[HSE06 hybrid DFT] AsCa2PRb2 (#99): ΔH_f = -0.9 eV per atom
[MS0] Au6GaHf (#123) (remark: doubtful: it includes the strain energy of another functional's geometry): ΔH_f = -0.2 eV per atom
[r2SCAN meta-GGA] FrCsAt2 (P4/mmm) (remark: doubtful): orientationally averaged effective hole mass (harmonic average) = 0.896 mₑ
[r2SCAN meta-GGA] Ga2GeSe (#122), under 8 GPa (remark: without LO-TO splitting): highest-frequency Γ mode without LO–TO splitting = 331 1/cm
[PET-OMat-S (machine-learned potential)] LiTe2Y (#141): Hill-averaged shear modulus G_H = 22.32 GPa, Young's modulus E in the Hill approximation = 54.94 GPa, second-order elastic constant C11 = 95.65 GPa, second-order elastic constant C12 = 17.79 GPa, second-order elastic constant C13 = 12.56 GPa, second-order elastic constant C33 = 47.20 GPa
[PET-MAD-S 1.6 (machine-learned potential)] Sc4Au4Cu3Ag (I4mm): ΔH_f = -0.6 eV per atom
[r2SCAN meta-GGA] Cd2O7Zn5 (#160): volume per atom = 13 Å³/atom
[r²SCAN+SOC] GeMn5 (#164): density of states within about 0.2 eV of the Fermi energy = 0.659 states/eV per atom, maximum spin magnetic moment on a single atom = 3.712 μ_B, magnitude of the largest atomic orbital magnetic moment = 0.004 μ_B